Calculated properties

Crystal & Space group & Theory & Result \\
\hline
Hf3PSe3 & I4132 & r²SCAN+rVV10 with the gap of HSE06, with independent particles & film's extinction coefficient k at 193 nm 1.91; film's refractive index n at 193 nm 2.31 \\
Sr3Au11 & Immm, orthorhombic & r²SCAN, with independent particles & film's extinction coefficient k at 193 nm 1.35; film's refractive index n at 193 nm 1.19 \\
thulium orthochromite & Pnma, orthorhombic & r²SCAN with the gap of HSE06, with independent particles & film's extinction coefficient k at 193 nm 0.34; film's refractive index n at 193 nm 2.51 \\
Pr6OsO12 & R-3, rhombohedral & r²SCAN with the gap of HSE06, with independent particles & film's extinction coefficient k at 193 nm 0.25; film's refractive index n at 193 nm 2.44 \\
Rb2PtC2 & P-3m1, trigonal & r²SCAN with the gap of HSE06, with independent particles & film's extinction coefficient k at 193 nm 0.91; film's refractive index n at 193 nm 1.58 \\
Mo3Fe3C & Fd-3m, cubic & r²SCAN, with independent particles & film's extinction coefficient k at 193 nm 2.31; film's refractive index n at 193 nm 1.47; thickness for an optical density of 3 at 193 nm 47 nm \\
TbAl4 & Imma, orthorhombic & r²SCAN, with independent particles & film's extinction coefficient k at 193 nm 2.42; film's refractive index n at 193 nm 0.63 \\
gamma-Ga & Cmcm & r²SCAN, with independent particles & film's extinction coefficient k at 193 nm 2.22; film's refractive index n at 193 nm 0.24; thickness for an optical density of 3 at 193 nm 54 nm \\